DFT results

Formula & System & Theory & ⁶⁹Ga quadrupolar coupling constant C$_{Q}$ [MHz] & net unpaired spin inside the atomic Voronoi polyhedron [electrons] \\
\hline
wurtzite GaN & nearest-neighbor As$_{N}$–Zn$_{Ga}$ pair, charge 0, spin 1/2, about Cs symmetry, nucleus: Ga with 4 N at 1.93 to 1.97 Å, 3.24 Å from the atom with the most spin & PBEsol on HSE06 geometries & -7.56 & 0.000 \\